Relaxed structures from a DFT study of P on O's site in MgZnO2 (Pmc21)

They can include metastable forms and reference structures, such as a clean host or a free molecule. Learned potentials proposed many of the starting structures, and made any amorphous part.

A periodic cell (Mg40O79PZn40, charge +5), relaxed in r2SCAN:
160
Lattice="13.0582 0 0 6.5291 5.614 -10.3053 6.5291 11.228 5.1527" pbc="T T T"
Mg 13.057 10.25 -7.947
Zn 11.453 7.473 -7.75
Zn 8.409 7.635 -7.813
Zn 17.701 7.641 -7.814
Mg 13.058 4.647 -7.712
Mg 9.729 4.683 -7.743
Mg 16.388 4.684 -7.742
Zn 14.659 7.471 -7.748
Mg 9.796 10.326 -7.724
Mg 16.318 10.327 -7.723
Mg 19.588 10.297 -7.704
O 13.057 12.105 -7.275
O 5.286 4.025 -7.223
O 7.773 4.022 -7.221
O 11.443 9.377 -7.244
O 14.672 9.376 -7.245
O 9.791 6.526 -7.116
O 13.055 6.526 -7.144
O 16.325 6.527 -7.117
O 17.949 9.385 -7.119
O 21.225 9.381 -7.119
O 16.285 12.187 -7.123
O 19.587 12.157 -7.109
O 22.886 12.186 -7.123
P 6.53 4.956 -6.775
Zn 14.825 15.068 -5.407
Zn 24.355 15.068 -5.406
Mg 13.059 12.123 -5.331
Zn 11.455 3.753 -5.163
Zn 14.656 3.754 -5.162
Mg 13.058 6.594 -5.172
Zn 11.437 9.377 -5.233
Zn 14.685 9.379 -5.233
Mg 16.297 12.245 -5.167
Mg 22.881 12.246 -5.167
Zn 17.983 14.988 -5.165
Zn 21.199 14.987 -5.163
O 6.528 4.735 -5.134
Mg 9.813 6.616 -5.148
Mg 16.306 6.617 -5.149
Zn 8.175 9.409 -5.12
Zn 17.951 9.409 -5.122
Mg 19.59 12.213 -5.148
Zn 4.766 3.658 -4.757
Zn 8.287 3.658 -4.754
O 13.06 15.812 -4.829
O 9.799 4.74 -4.551
O 13.056 4.725 -4.562
O 16.314 4.741 -4.552
O 11.439 7.519 -4.591
O 14.679 7.519 -4.596
O 13.06 10.341 -4.598
O 19.591 10.335 -4.552
O 9.841 10.37 -4.574
O 16.281 10.37 -4.576
O 17.932 13.11 -4.567
O 21.247 13.11 -4.565
O 8.203 7.516 -4.534
O 17.916 7.516 -4.534
O 11.57 13.208 -4.459
O 14.549 13.21 -4.461
O 16.313 15.912 -4.541
O 19.59 15.92 -4.523
O 22.867 15.912 -4.54
Mg 6.53 6.628 -4.336
Mg 13.059 14.381 -3.564
Zn 11.447 1.865 -2.588
Zn 14.66 1.865 -2.588
Mg 9.868 4.677 -2.557
Mg 13.057 4.664 -2.586
Mg 16.245 4.675 -2.558
Zn 11.475 7.504 -2.6
Zn 14.643 7.503 -2.607
Mg 9.76 10.225 -2.602
Mg 13.058 10.204 -2.641
Mg 16.359 10.224 -2.605
Mg 19.588 10.308 -2.581
Zn 11.306 12.692 -2.575
Zn 14.81 12.692 -2.577
Zn 18.008 13.141 -2.602
Zn 21.168 13.145 -2.6
Zn 4.876 1.756 -2.542
Zn 8.176 1.763 -2.54
Zn 8.319 7.539 -2.518
Zn 17.8 7.536 -2.517
O 6.53 6.485 -2.25
O 4.838 3.699 -2.124
O 8.219 3.701 -2.121
O 11.449 3.733 -1.979
O 14.664 3.733 -1.978
O 9.858 6.526 -1.971
O 13.06 6.531 -1.97
O 16.258 6.524 -1.974
O 8.136 9.375 -2.001
O 11.419 9.392 -2.017
O 14.699 9.391 -2.023
O 17.983 9.374 -2.002
O 13.058 12.17 -2.008
O 19.588 12.177 -1.976
O 17.886 15.008 -1.991
O 21.289 15.01 -1.989
Mg 6.528 4.56 -1.884
O 9.69 12.104 -1.944
O 16.425 12.104 -1.946
Mg 6.53 6.676 -0.146
Mg 3.25 0.924 -0.041
Mg 6.529 0.927 0
Mg 9.807 0.924 -0.041
Mg 13.057 0.897 -0.016
Zn 4.744 3.676 -0.014
Zn 8.314 3.675 -0.008
Zn 11.478 3.74 -0.01
Zn 14.638 3.738 -0.008
Mg 9.841 6.568 -0.007
Mg 13.058 6.564 0.011
Mg 16.275 6.567 -0.01
Zn 11.439 9.329 -0.026
Zn 14.676 9.327 -0.033
Zn 8.159 9.389 -0.011
Zn 17.956 9.387 -0.012
Mg 13.058 12.123 0.002
Mg 9.741 12.152 0.028
Mg 16.375 12.151 0.025
Mg 19.586 12.208 -0.006
O 6.529 4.685 0.228
O 8.171 7.464 0.462
O 17.946 7.462 0.461
O 9.812 10.292 0.548
O 16.303 10.291 0.545
O 1.614 1.825 0.606
O 4.878 1.836 0.553
O 8.18 1.835 0.554
O 11.443 1.826 0.606
O 3.228 4.69 0.597
O 9.831 4.691 0.599
O 13.058 4.692 0.636
O 11.438 7.475 0.605
O 14.679 7.475 0.603
O 13.06 10.286 0.586
O 19.586 10.329 0.564
O 11.43 13.033 0.552
O 14.686 13.033 0.552
O 17.954 13.119 0.583
O 21.218 13.12 0.583
Zn 4.893 7.454 2.437
Zn 8.161 7.455 2.437
Mg 9.825 10.246 2.491
Mg 16.289 10.246 2.489
Mg 19.586 10.28 2.53
Zn 11.435 7.491 2.587
Zn 14.679 7.492 2.584
Mg 13.059 10.232 2.557
O 8.179 9.331 3.002
O 17.935 9.33 3.003
O 9.757 12.101 3.15
O 16.352 12.101 3.15
O 11.422 9.372 3.169
O 14.694 9.371 3.171
O 13.056 12.115 3.171
O 19.584 12.134 3.171

A periodic cell (Mg40O79PZn40, charge +4, atomic moments summing to 0.6 μB), relaxed in r2SCAN:
160
Lattice="13.0582 0 0 6.5291 5.614 -10.3053 6.5291 11.228 5.1527" pbc="T T T"
Zn 17.725 7.54 -7.808
Zn 8.494 7.67 -7.811
Mg 13.033 10.277 -7.813
Mg 9.744 4.629 -7.708
Mg 13.021 4.671 -7.697
Mg 16.221 4.733 -7.71
P 6.046 5.433 -7.692
Zn 11.448 7.499 -7.739
Zn 14.593 7.524 -7.738
Mg 16.3 10.297 -7.704
Mg 19.565 10.27 -7.725
Mg 9.805 10.351 -7.716
O 5.137 4.18 -7.218
O 11.409 9.383 -7.152
O 14.652 9.399 -7.151
O 13.05 12.148 -7.162
O 9.798 6.501 -7.112
O 13.023 6.534 -7.102
O 16.21 6.567 -7.093
O 17.938 9.328 -7.143
O 21.227 9.402 -7.123
O 19.575 12.14 -7.117
O 16.287 12.175 -7.08
O 22.892 12.216 -7.091
Zn 15.078 14.842 -5.33
Zn 8.158 3.718 -5.204
Zn 14.667 9.347 -5.168
Zn 11.428 9.357 -5.157
Mg 13.083 12.129 -5.237
Mg 19.581 12.189 -5.152
Zn 18.016 14.979 -5.153
Zn 21.144 14.992 -5.164
Zn 24.224 14.978 -5.24
Zn 11.419 3.728 -5.136
Zn 14.647 3.732 -5.13
Mg 9.807 6.561 -5.137
Mg 13.04 6.578 -5.137
Mg 16.278 6.586 -5.128
Zn 17.955 9.348 -5.147
Zn 8.176 9.395 -5.125
Mg 16.316 12.158 -5.12
Mg 22.861 12.22 -5.144
Zn 4.905 3.762 -5.006
O 9.764 4.679 -4.589
O 13.041 4.705 -4.552
O 16.319 4.686 -4.593
O 8.204 7.513 -4.558
O 11.417 7.497 -4.553
O 17.93 7.463 -4.572
O 19.581 10.313 -4.562
O 17.928 13.101 -4.553
O 21.237 13.115 -4.568
O 6.556 4.619 -4.493
Mg 6.554 6.549 -4.485
O 14.661 7.492 -4.542
O 13.049 10.337 -4.534
O 16.304 10.3 -4.55
O 9.825 10.371 -4.531
O 16.354 15.957 -4.533
O 19.578 15.961 -4.52
O 22.796 15.971 -4.512
O 11.6 13.246 -4.379
O 14.591 13.181 -4.444
O 12.922 16.158 -4.052
Mg 13.167 14.222 -3.241
Zn 4.881 1.833 -2.615
Zn 8.173 1.838 -2.623
Zn 11.436 1.859 -2.561
Zn 14.657 1.853 -2.579
Mg 9.801 4.628 -2.611
Mg 16.285 4.627 -2.597
Mg 13.042 4.662 -2.581
Zn 11.455 7.496 -2.57
Zn 14.655 7.473 -2.561
Mg 9.74 10.179 -2.571
Mg 13.105 10.244 -2.579
Mg 16.37 10.157 -2.588
Mg 19.583 10.245 -2.592
Zn 18.04 13.102 -2.566
Zn 21.143 13.124 -2.596
Mg 6.543 4.515 -2.499
Zn 8.266 7.478 -2.531
Zn 17.86 7.453 -2.545
Zn 11.289 12.566 -2.534
Zn 15.046 12.92 -2.361
O 6.538 6.48 -2.196
O 13.104 12.271 -2.053
O 14.672 14.795 -2.062
O 4.85 3.703 -2.02
O 8.207 3.693 -1.983
O 11.426 3.736 -2
O 14.662 3.726 -1.996
O 9.84 6.497 -1.98
O 16.279 6.487 -1.979
O 8.129 9.324 -1.983
O 17.994 9.297 -1.998
O 11.438 9.414 -2
O 14.71 9.362 -1.975
O 19.609 12.105 -1.975
O 17.922 14.962 -1.983
O 21.207 14.973 -1.976
O 13.048 6.525 -1.95
O 16.541 11.969 -1.886
O 9.649 12.066 -1.931
Mg 3.266 0.97 -0.053
Mg 9.733 0.991 -0.058
Mg 6.528 6.554 -0.144
Mg 6.505 0.977 -0.033
Mg 13.032 1.08 -0.01
Zn 4.852 3.742 -0.011
Zn 8.179 3.744 0.005
Zn 11.398 3.804 -0.03
Zn 14.672 3.788 -0.028
Mg 9.813 6.556 -0.012
Mg 13.051 6.565 0.021
Mg 16.299 6.558 -0.011
Zn 8.151 9.347 0.002
Zn 11.437 9.342 -0.005
Zn 14.703 9.339 0.013
Zn 17.975 9.337 -0.025
Mg 9.743 12.157 0.049
Mg 13.082 12.182 -0.003
Mg 19.592 12.165 -0.01
Mg 16.406 12.111 0.093
O 11.367 1.897 0.547
O 6.509 4.702 0.506
O 8.145 7.445 0.515
O 17.971 7.44 0.521
O 14.737 13.047 0.52
O 11.416 13.085 0.479
O 1.628 1.869 0.612
O 4.869 1.867 0.582
O 8.127 1.868 0.587
O 3.242 4.696 0.621
O 9.782 4.707 0.635
O 13.044 4.684 0.615
O 11.419 7.477 0.605
O 14.687 7.464 0.608
O 16.351 10.238 0.623
O 9.791 10.282 0.577
O 13.064 10.318 0.563
O 19.588 10.295 0.603
O 17.996 13.083 0.617
O 21.199 13.085 0.6
Zn 8.151 7.433 2.478
Zn 4.918 7.478 2.483
Mg 6.533 10.266 2.547
Mg 9.814 10.262 2.521
Mg 13.055 10.264 2.542
Zn 11.416 7.484 2.587
Zn 14.67 7.485 2.584
Mg 16.313 10.24 2.562
O 8.163 9.339 3.133
O 9.778 12.123 3.133
O 13.048 12.144 3.131
O 16.327 12.107 3.139
O 11.421 9.371 3.174
O 14.681 9.368 3.174
O 17.979 9.354 3.197
O 19.587 12.092 3.231

A periodic cell (Mg40O79PZn40, charge +7), relaxed in r2SCAN with forces of up to 0.20 eV/Å left:
160
Lattice="13.0582 0 0 6.5291 5.614 -10.3053 6.5291 11.228 5.1527" pbc="T T T"
Mg 13.046 10.319 -7.968
Mg 9.659 4.267 -7.796
Zn 7.767 7.695 -7.795
Zn 11.809 7.655 -7.848
Mg 16.305 10.315 -7.806
Mg 13.046 4.609 -7.691
Mg 16.356 4.674 -7.709
Zn 14.706 7.471 -7.721
Zn 17.74 7.576 -7.735
Mg 9.748 10.278 -7.735
Mg 19.539 10.351 -7.666
O 14.639 9.387 -7.286
O 5.294 4.121 -7.223
O 7.76 4.117 -7.206
O 11.438 9.399 -7.237
O 22.85 12.146 -7.154
O 16.271 12.169 -7.18
O 13.065 6.493 -7.11
O 16.298 6.512 -7.076
O 17.92 9.381 -7.134
O 21.175 9.366 -7.082
O 19.549 12.198 -7.108
O 6.537 6.368 -6.921
P 6.519 4.855 -6.652
Mg 13.044 12.149 -5.377
Zn 14.775 15.063 -5.411
Zn 24.329 15.075 -5.381
Zn 14.663 9.403 -5.257
Zn 11.429 9.401 -5.204
Mg 16.285 12.244 -5.226
Mg 22.844 12.237 -5.204
Zn 17.977 14.976 -5.188
Zn 21.188 14.981 -5.151
Zn 11.451 3.727 -5.111
Zn 14.645 3.736 -5.14
O 6.504 4.706 -5.079
Mg 13.057 6.574 -5.132
Mg 16.268 6.624 -5.114
Zn 8.144 9.433 -5.081
Zn 17.903 9.425 -5.128
Mg 19.555 12.234 -5.144
O 13.04 15.772 -4.769
Zn 4.689 3.636 -4.557
O 11.477 7.555 -4.559
O 14.647 7.553 -4.585
O 9.824 10.373 -4.565
O 13.048 10.378 -4.604
O 16.242 10.394 -4.572
O 19.548 10.351 -4.557
O 17.885 13.121 -4.553
O 21.226 13.103 -4.566
Zn 8.264 3.64 -4.47
O 9.803 4.712 -4.498
O 13.044 4.711 -4.535
O 16.267 4.758 -4.502
O 8.171 7.547 -4.504
O 17.855 7.551 -4.509
O 11.537 13.188 -4.491
O 14.54 13.209 -4.478
O 16.281 15.893 -4.5
O 19.561 15.891 -4.496
O 22.842 15.902 -4.503
Mg 9.829 6.629 -4.396
Mg 6.481 6.683 -4.428
Mg 13.021 14.316 -3.518
Zn 14.793 12.495 -2.687
Zn 11.244 12.555 -2.686
Zn 11.439 1.816 -2.567
Zn 14.642 1.827 -2.571
Mg 13.055 4.628 -2.564
Zn 14.654 7.516 -2.595
Mg 9.717 10.205 -2.597
Mg 13.041 10.21 -2.649
Mg 16.357 10.199 -2.606
Mg 19.551 10.317 -2.58
Zn 18.005 13.103 -2.596
Zn 21.155 13.134 -2.602
Zn 4.85 1.703 -2.538
Zn 8.152 1.665 -2.539
Mg 16.193 4.682 -2.51
Zn 17.771 7.535 -2.505
Zn 11.585 7.561 -2.529
Mg 9.88 4.584 -2.448
Zn 8.158 7.561 -2.425
O 6.483 6.477 -2.255
O 4.808 3.677 -2.165
O 8.161 3.668 -2.216
O 9.837 6.539 -2.178
O 13.021 12.23 -2.052
O 13.08 6.5 -1.954
O 8.095 9.396 -1.984
O 11.4 9.421 -2.012
O 14.676 9.41 -2.019
O 17.968 9.367 -1.984
O 19.575 12.178 -1.961
O 21.269 14.991 -1.962
O 11.474 3.68 -1.939
O 14.647 3.687 -1.936
Mg 6.492 4.56 -1.9
O 16.236 6.524 -1.94
O 9.658 12.077 -1.943
O 16.41 12.095 -1.946
O 17.873 14.992 -1.945
Zn 4.705 3.647 -0.055
Mg 9.827 6.576 -0.124
Mg 6.481 6.666 -0.142
Mg 13.02 0.842 -0.004
Mg 3.218 0.899 0.013
Mg 6.52 0.869 -0.014
Mg 9.793 0.912 0.004
Zn 8.253 3.647 0.003
Zn 11.489 3.682 0.029
Zn 14.619 3.696 0.013
Mg 13.055 6.538 0.028
Mg 16.248 6.559 0.021
Zn 11.421 9.347 -0.003
Zn 14.662 9.329 -0.024
Zn 8.131 9.417 0.003
Zn 17.927 9.386 0.002
Mg 13.033 12.139 -0.029
Mg 16.344 12.147 0.027
Mg 9.725 12.151 0.017
Mg 19.569 12.198 0.008
O 6.489 4.658 0.209
O 8.159 7.452 0.383
O 9.8 4.689 0.478
O 11.41 7.459 0.541
O 17.915 7.459 0.473
O 4.861 1.803 0.594
O 8.135 1.819 0.576
O 3.208 4.658 0.589
O 14.652 7.475 0.61
O 9.79 10.294 0.561
O 13.04 10.3 0.568
O 16.28 10.29 0.566
O 19.557 10.323 0.573
O 11.41 13.02 0.575
O 14.657 13.013 0.567
O 17.933 13.095 0.609
O 21.203 13.102 0.609
O 1.584 1.759 0.7
O 11.439 1.796 0.659
O 13.054 4.663 0.677
Zn 4.847 7.463 2.442
Zn 8.17 7.462 2.375
Zn 11.402 7.495 2.532
Mg 13.038 10.211 2.537
Mg 16.271 10.241 2.509
Mg 9.798 10.251 2.503
Mg 19.559 10.253 2.526
Zn 14.66 7.502 2.586
O 6.522 6.536 2.991
O 8.162 9.318 3.001
O 17.91 9.325 3.029
O 11.394 9.364 3.158
O 14.67 9.373 3.184
O 9.738 12.089 3.213
O 13.022 12.081 3.186
O 16.339 12.089 3.197
O 19.574 12.093 3.2

A periodic cell (Mg40O79PZn40, charge +6, atomic moments summing to 0.5 μB), relaxed in r2SCAN:
160
Lattice="13.0582 0 0 6.5291 5.614 -10.3053 6.5291 11.228 5.1527" pbc="T T T"
Mg 13.041 10.269 -7.961
Zn 11.493 7.541 -7.786
Mg 16.316 10.31 -7.808
Mg 9.679 4.603 -7.731
Mg 13.023 4.644 -7.694
Mg 16.344 4.695 -7.712
Zn 14.668 7.476 -7.726
Zn 8.366 7.556 -7.707
Zn 17.818 7.557 -7.715
Mg 9.765 10.318 -7.735
Mg 19.577 10.284 -7.679
O 14.656 9.392 -7.278
O 5.283 4.099 -7.226
O 7.753 4.121 -7.22
O 11.426 9.389 -7.243
O 16.275 12.169 -7.184
O 13.004 6.539 -7.146
O 16.296 6.534 -7.099
O 21.226 9.348 -7.1
O 17.922 9.382 -7.139
O 19.562 12.16 -7.125
O 22.864 12.177 -7.133
O 6.509 6.363 -6.88
P 6.508 4.849 -6.654
Mg 13.041 12.151 -5.377
Zn 14.798 15.078 -5.402
Zn 24.339 15.095 -5.374
Zn 14.667 9.407 -5.254
Mg 13.037 6.602 -5.166
Zn 11.419 9.415 -5.229
Mg 16.285 12.248 -5.231
Mg 19.557 12.235 -5.161
Mg 22.854 12.262 -5.183
Zn 17.955 14.984 -5.173
Zn 21.179 14.993 -5.152
Zn 11.439 3.742 -5.121
Zn 14.632 3.759 -5.148
O 6.501 4.675 -5.073
Mg 16.262 6.635 -5.135
Zn 17.9 9.446 -5.15
Zn 8.157 9.461 -5.104
O 13.052 15.798 -4.782
Zn 4.689 3.638 -4.566
Mg 6.482 6.718 -4.566
O 11.469 7.575 -4.554
O 14.642 7.551 -4.599
O 9.829 10.397 -4.56
O 13.046 10.379 -4.613
O 16.243 10.403 -4.567
O 19.551 10.36 -4.563
O 17.892 13.119 -4.564
O 21.22 13.113 -4.566
Zn 8.26 3.644 -4.472
O 9.794 4.725 -4.493
O 13.032 4.737 -4.544
O 16.27 4.766 -4.516
Mg 9.817 6.646 -4.508
O 8.166 7.582 -4.497
O 17.848 7.568 -4.529
O 11.554 13.213 -4.476
O 14.538 13.212 -4.491
O 16.289 15.915 -4.505
O 19.555 15.902 -4.502
O 22.84 15.908 -4.506
Mg 13.048 14.345 -3.533
Mg 13.051 10.231 -2.658
Zn 14.828 12.566 -2.682
Zn 11.453 1.83 -2.557
Zn 14.64 1.857 -2.565
Mg 13.051 4.654 -2.566
Zn 14.641 7.522 -2.612
Mg 9.725 10.235 -2.594
Mg 16.36 10.209 -2.602
Mg 19.549 10.341 -2.589
Zn 11.267 12.62 -2.641
Zn 21.142 13.15 -2.602
Zn 17.975 13.151 -2.601
Zn 4.857 1.716 -2.53
Zn 8.161 1.685 -2.501
Mg 9.875 4.616 -2.452
Mg 16.196 4.702 -2.516
Zn 17.8 7.54 -2.527
Zn 8.143 7.578 -2.451
Zn 11.552 7.575 -2.534
O 4.808 3.691 -2.173
O 8.165 3.683 -2.203
O 6.481 6.492 -2.242
O 9.824 6.562 -2.163
O 13.067 6.524 -1.951
O 16.241 6.55 -1.959
O 8.097 9.422 -1.986
O 11.408 9.447 -2.01
O 14.678 9.413 -2.021
O 17.976 9.377 -1.985
O 13.049 12.238 -2.046
O 19.555 12.206 -1.964
O 17.841 15.03 -1.954
O 21.25 15.013 -1.971
O 11.467 3.7 -1.944
O 14.646 3.717 -1.936
Mg 6.491 4.577 -1.914
O 9.663 12.114 -1.938
O 16.418 12.092 -1.93
Mg 9.824 6.591 -0.118
Mg 6.486 6.671 -0.135
Mg 3.224 0.92 -0.021
Mg 6.513 0.899 0.018
Mg 9.806 0.926 0.014
Mg 13.052 0.885 0.039
Zn 4.717 3.673 -0.041
Zn 8.254 3.659 0.008
Zn 11.489 3.689 0.031
Zn 14.626 3.713 0.035
Mg 13.055 6.551 0.03
Mg 16.255 6.588 0.002
Zn 14.664 9.337 -0.027
Zn 8.127 9.425 0
Zn 11.427 9.365 -0.013
Zn 17.937 9.406 0
Mg 13.049 12.145 -0.022
Mg 9.721 12.163 0.03
Mg 16.349 12.155 0.038
Mg 19.567 12.217 0.004
O 6.498 4.673 0.203
O 8.157 7.468 0.393
O 9.801 4.704 0.48
O 11.411 7.479 0.541
O 17.922 7.479 0.475
O 4.858 1.833 0.559
O 8.15 1.828 0.566
O 3.22 4.694 0.584
O 14.657 7.488 0.611
O 9.79 10.301 0.555
O 13.046 10.308 0.58
O 16.284 10.296 0.569
O 19.563 10.347 0.589
O 11.417 13.022 0.564
O 14.667 13.014 0.594
O 17.934 13.113 0.615
O 21.201 13.127 0.607
O 1.619 1.802 0.691
O 11.442 1.808 0.66
O 13.05 4.683 0.661
Zn 4.865 7.47 2.442
Zn 8.163 7.457 2.383
Zn 11.416 7.486 2.532
Mg 9.801 10.244 2.495
Mg 16.277 10.244 2.512
Mg 19.568 10.276 2.55
Zn 14.663 7.498 2.588
Mg 13.039 10.222 2.552
O 6.519 6.508 2.987
O 8.164 9.317 3.007
O 17.92 9.334 3.035
O 11.398 9.357 3.16
O 14.674 9.375 3.183
O 9.737 12.09 3.177
O 13.026 12.092 3.203
O 16.35 12.093 3.201
O 19.586 12.117 3.224

A periodic cell (Mg16O31PZn16, charge +1), relaxed in r2SCAN:
64
Lattice="-6.5291 5.614 5.1527 -6.5291 5.614 -5.1527 -6.5291 -5.614 5.1527" pbc="T T T"
Mg -6.487 4.408 -2.887
Mg -9.735 4.693 -2.51
O -4.904 3.67 -2.008
O -8.102 3.762 -1.998
O -9.689 6.584 -2.015
Mg -3.367 0.922 -0.055
Mg -9.763 6.576 -0.052
Mg -6.613 0.949 0.01
Zn -8.142 3.743 -0.02
Zn -4.929 3.707 -0.032
Mg -13.034 6.569 0.041
Zn -11.373 9.287 -0.043
Mg -9.914 0.946 0.067
Zn -11.498 3.75 0.051
O -13.111 10.18 0.27
O -9.825 4.667 0.523
O -11.749 1.729 0.613
O -4.97 1.824 0.571
O -8.261 1.858 0.582
O -6.534 4.648 0.643
O -13.09 4.683 0.642
O -11.388 7.438 0.6
P -12.491 1.215 2.174
Zn -14.666 1.946 2.386
Zn -4.834 1.837 2.541
Mg -9.746 4.719 2.487
Mg -9.866 -0.879 2.627
Mg -6.548 -0.919 2.644
Zn -8.052 1.836 2.554
Mg -6.521 4.521 2.63
Mg -16.335 4.65 2.625
Mg -13.048 4.612 2.624
Zn -11.438 7.404 2.582
Zn -14.683 7.466 2.683
O -8.215 3.713 3.112
O -4.862 3.698 3.147
O -9.772 6.532 3.14
O -8.197 -1.784 3.163
O -4.887 -1.843 3.208
O -6.445 0.935 3.225
O -14.716 3.777 3.19
O -16.368 6.54 3.234
O -13.076 6.496 3.209
O -11.32 4.024 3.343
O -9.532 0.907 3.406
Zn -11.018 2.137 3.467
Mg -6.769 -4.779 4.86
Zn -8.208 -1.833 5.14
Zn -8.288 3.646 5.089
Zn -14.739 3.767 5.158
Zn -11.462 3.944 5.331
Mg -9.662 0.868 5.35
O -8.285 -3.734 5.494
O -14.704 1.889 5.739
O -11.338 1.915 5.663
O -9.848 -0.976 5.824
Mg -13.04 0.955 5.829
O -16.375 4.711 5.799
O -13.139 4.72 5.841
O -9.762 4.713 5.838
O -8.101 1.86 5.862
Zn -11.345 1.947 7.744
Zn -14.823 2.008 7.728
O -13.055 0.925 8.021

A periodic cell (Mg16O31PZn16, charge +1), relaxed in r2SCAN:
64
Lattice="-6.5291 5.614 5.1527 -6.5291 5.614 -5.1527 -6.5291 -5.614 5.1527" pbc="T T T"
O -6.531 5.083 -3.998
Mg -6.529 3.746 -2.519
Mg -9.782 4.697 -2.536
O -9.881 6.581 -1.965
O -8.322 3.53 -1.941
O -4.735 3.53 -1.941
Zn -11.419 3.855 -0.056
Mg -9.769 0.975 -0.012
Mg -6.529 0.972 -0.019
Mg -3.289 0.975 -0.011
Mg -13.058 1.171 0.018
Zn -8.184 3.739 0.021
Zn -4.875 3.74 0.021
Mg -13.058 6.596 0.005
Mg -9.785 6.61 -0.016
Zn -11.252 9.358 0.011
O -11.335 1.988 0.46
O -8.144 1.862 0.601
O -4.915 1.862 0.6
O -13.059 4.742 0.619
O -9.774 4.751 0.596
O -11.445 7.537 0.621
O -6.529 4.614 0.684
Mg -6.529 -0.918 2.526
Zn -14.821 1.925 2.468
Zn -11.295 1.925 2.466
Mg -9.806 -0.916 2.617
Zn -8.101 1.879 2.571
Zn -4.957 1.878 2.571
Mg -13.058 4.64 2.585
Mg -9.745 4.621 2.553
Mg -6.529 4.668 2.635
Zn -14.835 7.284 2.58
Zn -11.281 7.284 2.58
P -13.058 0.536 2.658
O -8.144 -1.821 3.121
O -4.915 -1.822 3.12
O -13.058 6.581 3.144
O -6.529 0.917 3.208
O -9.706 0.968 3.188
O -14.728 3.768 3.16
O -11.389 3.768 3.16
O -4.933 3.755 3.248
O -16.426 6.444 3.189
O -9.69 6.444 3.189
O -8.124 3.756 3.25
Zn -8.169 -1.759 5.097
Mg -9.803 0.997 5.137
Zn -14.677 3.745 5.153
Zn -11.44 3.745 5.152
Zn -8.333 3.746 5.166
Mg -13.059 0.859 5.303
O -8.252 -3.626 5.615
O -9.814 -0.862 5.748
O -14.668 1.863 5.741
O -11.45 1.863 5.741
O -13.058 4.717 5.705
O -8.142 1.924 5.774
O -16.295 4.738 5.798
O -9.823 4.738 5.798
Mg -9.842 -0.993 7.704
Zn -14.668 1.909 7.759
Zn -11.448 1.908 7.758
O -13.058 0.917 8.371
